Computed values

| Formula | Space group | Case | Method | Remark | Result | experiment |
|---|---|---|---|---|---|---|
| InAl5AsSb5 | P3m1 | +3% biaxial strain in the (11-20) plane | PET-MAD-S 1.6 (machine-learned potential) | - | elastic strain energy 16.38 meV/atom; average in-plane normal stress (+ tensile, − compressive) 2.949 GPa | - |
| Si4GeC3 | P-43m, cubic | -1.6% biaxial strain in the (001) plane | DFT-PBEsol | - | volume per atom 12.3 Å³ per atom | - |
| Ga2AlPAs2 | P3m1, trigonal | at 2 GPa | DFT-PBEsol | - | volume per atom 21.4 Å³ per atom | - |
| InSnSb | P6_3mc, hexagonal | -1.2% uniaxial strain along [0001] | HSEsol+SOC | - | calculated VBM–CBM gap 0.00 eV | - |
| GaS | Pnnm | - | DSH | - | calculated VBM–CBM gap 3.04 eV | GaS (β): band gap 2.5 eV (indirect) |
| Ir10NiPt | I4/mmm, tetragonal | - | r²SCAN+rVV10 | - | mean density of states in a window of roughly ±0.4 eV centred on E_F 1.031 states/eV per atom; energy relative to the composition-weighted average of Ir5Pt and Ir5Ni in their P4/mmm forms 1.651 meV/atom | - |
| Cu2ZnPbO4 | C2/m, monoclinic | on the lattice of Cu2ZnSnO4 | DFT (LDA) | - | mean density of states in a window of roughly ±0.2 eV centred on E_F 0.314 states/eV per atom | - |
| RhB | Immm | - | DFT (LDA) | - | mean density of states in a window of roughly ±0.2 eV centred on E_F 0.455 states/eV per atom; ⟨v_F⟩ 3.646 10⁵ m/s | - |
| La2Au3Sb | Pmm2 | - | hybrid DFT (HSE06) | - | calculated VBM–CBM gap 0.00 eV | - |
| MgCd2PbSSe3 | Pm, monoclinic | on the lattice of MgCd2HgSSe3 | hybrid DFT (HSE06) | - | lowest ω_opt(Γ) (< 0 if imaginary) 17.27 cm^-1 | - |
| RbAgS | P4/nmm | - | DFT (r2SCAN) | - | E_f -0.74 eV/atom | - |
| YAsO2S | P3m1, trigonal | - | DFT (LDA) | - | volume per atom 14.6 Å³ per atom | - |
| In2GaAlO6 | P-6m2 | at 5 GPa | DFT (r2SCAN) | without LO-TO splitting | highest-frequency Γ mode without LO–TO splitting 771 cm^-1 | - |
| LiTaO2 | P6_3/mmc, hexagonal | - | hybrid DFT (HSE06) | - | calculated E_g (direct) 2.702 eV | - |
| IrIn2 | I4/mcm, tetragonal | - | vdW-DF3-opt2 | - | E_f -0.14 eV/atom | - |
| Zr2AlC | R-3m, rhombohedral | - | DFT-PBEsol | - | lowest ω_opt(Γ) (< 0 if imaginary) 174.1 cm^-1 | - |
| InGaAlN3 | Cm | -0.8% biaxial strain in the (010) plane | DFT-PBEsol | - | elastic strain energy 2.016 meV/atom; average in-plane normal stress (+ tensile, − compressive) -2.969 GPa | - |
| NaSc2BiO6 | R3, rhombohedral | at 8 GPa | LAK | - | calculated VBM–CBM gap 2.82 eV | - |
| Pb3Sn2SeTe4 | R-3m | +1.6% biaxial strain in the (11-20) plane | PET-OMat-S (machine-learned potential) | - | lowest ω_opt(Γ) (< 0 if imaginary) -38.47 cm^-1 | - |
| Ag3ScCl6 | R-3 | - | DFT (LDA) | - | E_f -1.27 eV/atom | - |
| Ca4YScTe6 | C2/m, monoclinic | - | BEEF-vdW | - | mean density of states in a window of roughly ±0.4 eV centred on E_F 0.506 states/eV per atom | - |
| fcc Ca | Fm-3m, cubic | - | OFR2 | - | mean density of states in a window of roughly ±0.2 eV centred on E_F 1.246 states/eV per atom; ⟨v_F⟩ 4.312 10⁵ m/s | - |
| ZrSn2Se4Te2 | P3m1, trigonal | +1.5% biaxial strain in the (0001) plane, other dimensions held | rVV10 | - | mean density of states in a window of roughly ±0.2 eV centred on E_F 0.227 states/eV per atom; elastic strain energy 3.936 meV/atom; average in-plane normal stress (+ tensile, − compressive) 1.454 GPa | - |
| MgSnSe2 | P-3m1, trigonal | - | PET-OMAD-S (machine-learned potential) | - | volume per atom 23.7 Å³ per atom | - |